Computed values

gaseous OsO⁺, sextet, cation of: osmium monoxide by ωB97X-D3(BJ) (remark: a ground state's spin is unsure) -> ZPE correction 0.060 eV, harmonic wave number ν̃_harm 969 cm⁻¹
amorphous Al2O3 with 7.2 OH per nm², bis(tert-butylimido)bis(dimethylamido)molybdenum adsorbed on a full inhibitor layer of aniline (bound by aniline + OH* → C6H6N* + H2O; 4.5 per nm²), 1.11 nm² cell, gas at 10 Pa by transition-state theory on optB88-vdW//r2SCAN+rVV10 (remark: not checked against measurements; crowded by its periodic images; one patch of a glass that a learned potential made; the slab has a lower form; with estimated vibrations) -> log10 of the equilibrium site occupancy (fraction of sites) by the intact molecule at 250 °C, neglecting reactions -6.0
amorphous InGaZnO4 of low density (4.75 g/cm³), O atom (neighbours Ga at 1.84 Å (which has 3 O), Ga at 1.85 Å (4 O), Ga at 1.95 Å (4 O); 2.67 Å from the defect) at an O vacancy (charge +1; the missing O was bonded to 2 In and 1 Ga; nearest metals In at 1.6 Å, Ga at 1.9 Å, Zn at 2.5 Å, In at 2.8 Å and Ga at 3.0 Å) by r²SCAN (remark: a learned potential made the glass; this form is never the stable one in HSE06) -> l = 0 component of the spin population in the atom's PAW augmentation sphere 0.003 electrons, p contribution to the atom's net spin in its projector augmented-wave (PAW) sphere 0.051 electrons
reaction cyclo[C(CF3)CHC(CF3)OSiHO]* → SiHOC(CF3)(CHC(CF3)(O))* on Ir(211) by harmonic transition-state theory on rev-vdW-DF2 (remark: this method missed its lab check on barriers) -> log10(k1/s⁻¹), forward step, T = 200 °C 6.0, log10(k1/s⁻¹), forward step, T = 300 °C 7.3, log10(k1/s⁻¹), forward step, T = 400 °C 8.1, decadic logarithm of the backward rate coefficient in s⁻¹ at 300 °C 10.2
S substituting for Si at the Σ5 (210)[001] symmetric tilt grain boundary in fluorite NiSi2, one solute atom per 1.30 nm² by GGA-PBEsol (remark: not checked against measurements; the cut leaves faces that lie above the crystal's plain ones) -> Δ(2γ_int) per solute atom in the Rice-Wang model, solute in the as-cleaved position (negative = embrittling) -1.02 eV
bare Mo(110), reaction [C4H9S]* + AlEt3 → Et* + [C4H9S]AlEt2 (AlEt3 = triethylaluminium) at a full inhibitor layer of butanethiol (bound by BuSH → C4H9S* + ½ H2; 5.9 per nm²), 1.54 nm² cell by rev-vdW-DF2//r2SCAN+rVV10 (remark: not checked against measurements; from a constrained structure, not a true saddle) -> transition-state energy referenced to the reactants at infinite separation 3.49 eV, activation energy Ea referenced to the adsorbed state 3.98 eV
cubic indium phosphide [#216], arsenic on a phosphorus site at a coherent twin boundary (CTB) on (111), a rotation twin, charge 0, relative to its site in the bulk by HSE06 on r2SCAN geometries (VASP) (remark: not checked against measurements) -> site energy ΔE in a hexagonal (h) stacking environment, 1.3 Å from the centre of the planar defect towards the cation-terminated face 0.000 eV, relative defect energy ΔE at a cubic (k) site 2.1 Å from the fault mid-plane towards the anion-polar face 0.001 eV
bare Rh(111), surface Rh atom (bonded to 9 Rh, and to Cl of the adsorbate; level with the adsorbate-free surface's top heavy atom; one of 3 alike) beside the adsorbed product of the step AlCl3 → AlCl2* + Cl*, coverage 1.01 per nm² by r2SCAN on r2SCAN+rVV10 geometries (remark: the product may have lower forms) -> ground-state Bader charge of Rh 0.07 e, QTAIM charge of Rh in the presence of the core hole, including the hole's charge -0.05 e, initial-state Rh 3d5/2 CLS range over like atoms (max − min) 0.06 eV
C2H2 on the Si-terminated C49-TiSi2(021) surface (a < c < b) by detailed balance with unit sticking on RPBE//rev-vdW-DF2 (remark: the same calculation in rev-vdW-DF2 missed its lab check on binding energies) -> log10 of the thermal desorption rate constant k_des in s⁻¹ at 200 °C -0.8, log10 of the thermal desorption rate constant k_des in s⁻¹ at 300 °C 2.4, log10 of the thermal desorption rate constant k_des in s⁻¹ at 400 °C 4.5
gaseous AlMe2(NCO), name: (isocyanato)dimethylaluminium by ωB97X-D3(BJ) -> aluminum–carbon distance (centre to ligand) 1.942 angstrom, distance between Al and N 1.788 angstrom, angle C-Al-C 127 °, C-Al-N bond angle 116 °
amorphous In-Ga-Zn-O (In:Ga:Zn = 2:3:1), O atom (bonded to 1 In and 2 Ga; 2.40 Å from the defect) at an O vacancy holding two H (charge 0; as two H on metals; the missing O was bonded to 2 In, 1 Ga and 1 Zn; nearest metals In at 1.8 Å, Ga at 2.1 Å, Zn at 2.4 Å, In at 2.4 Å and In at 3.4 Å) by HSE06 on r2SCAN geometries (remark: such values missed their lab check; a learned potential made the glass) -> C_Q(¹⁷O) 5.00 MHz
rutile TiO2 with 1 Ti replaced by Be and 2 by Ta in a supercell of 16 formula units, lowest arrangement found, stress-free, space group Cm, the ideal rutile cell's axes a ≤ b by PBEsol on r2SCAN+rVV10 geometries (remark: this method missed its lab check; the rutile cell is partly reconstructed; the rutile cell can't hold a distortion that may lower it) -> ε∞,aa 6.63, bb component of the electronic dielectric tensor 6.70, optical dielectric constant along the c axis 7.70